{"formula": "Pd10SeS7", "sg": "P1", "case": "-1% uniaxial strain along [010]", "xc": "PET-OMat-S (machine-learned potential)", "V/N [Å3/atom]": 17}
{"formula": "Sr3Sc2O7", "sg": "I4/mmm", "case": "+1.5% biaxial strain in the (001) plane", "xc": "r²SCAN", "DOS within ~0.4 eV of EF [states/eV per atom]": 0.925, "E(ε) − E(0) [meV per atom]": 4.522, "mean in-plane stress σ∥ (positive = tensile) [GPa]": 3.384}
{"formula": "Cs2NaIrCl6", "sg": "Fm-3m", "xc": "HSE", "ΔHf [eV atom⁻¹]": -1.5}
{"formula": "Pt2CoAl2", "sg": "I4/mmm", "xc": "PET-OMat-S (machine-learned potential)", "V/N [Å3/atom]": 15}